Computed values

Formula & Space group & System & Functional & Remark & Result \\
\hline
BaO4 & P2/m & on the lattice of CaO4 & DFT-LDA & - & lowest q = 0 optical phonon frequency ν$_{opt}$ (minus sign if imaginary) -255.0 cm^-1 \\
Ba2HfZrO6 & Fm-3m & at 5 GPa & DFT (PBEsol) & - & lowest q = 0 optical phonon frequency ν$_{opt}$ (minus sign if imaginary) -56.30 cm^-1 \\
Cd$_2$SnTe$_3$ & #40 & - & DFT (PBEsol) & - & lowest q = 0 optical phonon frequency ν$_{opt}$ (minus sign if imaginary) 24.88 cm^-1 \\
HgMgS$_2$ & #156 & +2.25% uniaxial strain along [1-100], other dimensions held & DFT (PBEsol) & - & lowest q = 0 optical phonon frequency ν$_{opt}$ (minus sign if imaginary) 24.44 cm^-1 \\
L12 Pt3In & Pm-3m & - & PET-OMat-S (machine-learned potential) & - & lowest q = 0 optical phonon frequency ν$_{opt}$ (minus sign if imaginary) 93.36 cm^-1 \\
Sn3Si5 & R3m & - & MACE-MPA-0 (machine-learned potential) & - & lowest q = 0 optical phonon frequency ν$_{opt}$ (minus sign if imaginary) 49.17 cm^-1 \\
ZnHg$_3$CdTe$_5$ & #160 & - & DFT (PBEsol) & - & lowest q = 0 optical phonon frequency ν$_{opt}$ (minus sign if imaginary) 17.37 cm^-1; average lattice thermal conductivity at 300 K 1.569 W/mK; phonon thermal conductivity κ$_{ph}$ in the plane normal to c at 300 K 1.800 W/mK; average lattice thermal conductivity of the isotopically pure crystal at 300 K 1.580 W/mK \\
NiSnF6 & R-3 & at 2.5 GPa & HSE06 hybrid DFT & - & lowest q = 0 optical phonon frequency ν$_{opt}$ (minus sign if imaginary) 140.3 cm^-1 \\
VCsCl$_6$ & #148 & - & r2SCAN meta-GGA & - & lowest q = 0 optical phonon frequency ν$_{opt}$ (minus sign if imaginary) 47.98 cm^-1 \\
ScGe (scandium monogermanide) & #63 & +1.6% biaxial strain in the (001) plane & HSE06 hybrid DFT & - & lowest q = 0 optical phonon frequency ν$_{opt}$ (minus sign if imaginary) 110.3 cm^-1 \\
GaIn$_4$P$_4$Sb & #44 & at 4.5 GPa & HSE06 hybrid DFT & - & lowest q = 0 optical phonon frequency ν$_{opt}$ (minus sign if imaginary) 33.65 cm^-1 \\
Sn$_3$Ni$_2$Cu$_4$Sb$_3$ & #155 & +3% biaxial strain in the (11-20) plane, other dimensions held & DFT (PBEsol) & - & lowest q = 0 optical phonon frequency ν$_{opt}$ (minus sign if imaginary) 73.08 cm^-1 \\
VCu$_2$AuSe$_4$ & #111 & - & r2SCAN meta-GGA & - & lowest q = 0 optical phonon frequency ν$_{opt}$ (minus sign if imaginary) 44.69 cm^-1 \\
Sc2GaAl3 & R-3m & - & MACE-MPA-0 (machine-learned potential) & - & lowest q = 0 optical phonon frequency ν$_{opt}$ (minus sign if imaginary) 99.64 cm^-1 \\
InGaS$_2$ & #166 & - & optB88-vdW & - & lowest q = 0 optical phonon frequency ν$_{opt}$ (minus sign if imaginary) 22.03 cm^-1 \\
YHBr2 & P63/mmc & - & HSE06+D3 & - & lowest q = 0 optical phonon frequency ν$_{opt}$ (minus sign if imaginary) 14.28 cm^-1 \\
InRh$_2$Fe & #123 & at 12 GPa & DFT (PBEsol) & - & lowest q = 0 optical phonon frequency ν$_{opt}$ (minus sign if imaginary) 150.9 cm^-1 \\
Be$_4$HgCdS$_6$ & #156 & - & PET-OMat-S (machine-learned potential) & - & lowest q = 0 optical phonon frequency ν$_{opt}$ (minus sign if imaginary) 15.59 cm^-1 \\
In$_3$SbSe$_2$ & #139 & - & r2SCAN meta-GGA & - & lowest q = 0 optical phonon frequency ν$_{opt}$ (minus sign if imaginary) 26.77 cm^-1 \\
AuRb$_2$As & #63 & - & HSE06 hybrid DFT & - & lowest q = 0 optical phonon frequency ν$_{opt}$ (minus sign if imaginary) 38.22 cm^-1 \\
PtWZr$_6$ & #139 & -1.6% uniaxial strain along [110] & PET-MAD-S 1.6 (machine-learned potential) & - & lowest q = 0 optical phonon frequency ν$_{opt}$ (minus sign if imaginary) 90.89 cm^-1 \\
PbCd$_2$S$_2$Se & #1 & on the lattice of Cd2HgS2Se & DFT (PBEsol) & - & lowest q = 0 optical phonon frequency ν$_{opt}$ (minus sign if imaginary) 33.50 cm^-1 \\
NbS$_2$F$_2$ & #2 & at 2 GPa & r2SCAN+D3(BJ) & - & lowest q = 0 optical phonon frequency ν$_{opt}$ (minus sign if imaginary) 126.3 cm^-1 \\
ZrGeO$_4$ (zirconium germanate) & #65 & - & r2SCAN meta-GGA & - & lowest q = 0 optical phonon frequency ν$_{opt}$ (minus sign if imaginary) 131.6 cm^-1 \\
Al$_2$Co & #225 & on the lattice of PtAl2 & DFT-LDA & - & lowest q = 0 optical phonon frequency ν$_{opt}$ (minus sign if imaginary) 198.6 cm^-1 \\
AlPtTi$_6$ & #200 & - & HSE06 hybrid DFT & - & lowest q = 0 optical phonon frequency ν$_{opt}$ (minus sign if imaginary) 124.6 cm^-1 \\
PdNi4Zn5 & P4/mmm & - & MACE-MPA-0 (machine-learned potential) & doubtful: it relaxed to a cell whose proportions differ from the given one's by over 8% & lowest q = 0 optical phonon frequency ν$_{opt}$ (minus sign if imaginary) 69.74 cm^-1 \\
CsH2N & Cm & - & HSE06 hybrid DFT & - & lowest q = 0 optical phonon frequency ν$_{opt}$ (minus sign if imaginary) 51.92 cm^-1 \\
Hg$_4$Sn$_2$Se$_5$Te & #156 & - & PET-OMAD-S (machine-learned potential) & - & lowest q = 0 optical phonon frequency ν$_{opt}$ (minus sign if imaginary) 16.85 cm^-1 \\
Mo$_3$VZr$_2$N$_6$ & #149 & - & DFT (PBEsol) & - & lowest q = 0 optical phonon frequency ν$_{opt}$ (minus sign if imaginary) 130.5 cm^-1 \\
AuBa$_2$O$_2$Br & #166 & - & PET-OMAD-S (machine-learned potential) & - & lowest q = 0 optical phonon frequency ν$_{opt}$ (minus sign if imaginary) 38.50 cm^-1; average lattice thermal conductivity at 300 K 2.115 W/mK; phonon thermal conductivity κ$_{ph}$ in the plane normal to c at 300 K 2.305 W/mK; lattice thermal conductivity κ$_L$ along c at 300 K 1.734 W/mK; average lattice thermal conductivity of the isotopically pure crystal at 300 K 2.121 W/mK \\
Sc$_2$GeO$_5$ & #36 & on the lattice of Sc2SiO5 & r2SCAN meta-GGA & - & lowest q = 0 optical phonon frequency ν$_{opt}$ (minus sign if imaginary) 83.29 cm^-1 \\